formula & symmetry & case & functional & remark & calculated smallest direct gap [eV] & experimental value \\
\hline
Au$_{2}$GeSe$_{4}$Zn & No. 31 & - & HSE06 hybrid DFT & - & 1.343 & - \\
2H-tungsten diselenide & - & +2.25% shear strain between [1-100] and [11-20] & r2SCAN+rVV10 & - & 1.596 & unstrained WSe2 (2H, P63/mmc): smallest direct gap 1.71 eV (77 K, A exciton transition energy, exciton binding not added) \\
BiCa$_{2}$LaO$_{6}$ & No. 12 & - & r2SCANh & - & 3.080 & - \\
CuIO$_{2}$Sr$_{2}$ & No. 166 & - & GW (G0W0@r2SCAN) & - & 3.754 & - \\
ordered ZnSn$_{0.5}$Ge$_{0.5}$As$_{0.5}$Sb$_{1.5}$ & No. 1 & at 1.5 GPa & r2SCAN meta-GGA & - & 0.304 & - \\
InN$_{3}$W & No. 26 & +3% biaxial strain in the (001) plane, other dimensions held & AK13 & - & 1.406 & - \\
Pb3Sn2CdTe6 & C2/m & - & BEEF-vdW & doubtful: the gap is so narrow that the bands may be crossed or inverted & 0.685 & - \\
Pb4Sn2STe5 & P3m1 & - & WC & - & 0.285 & - \\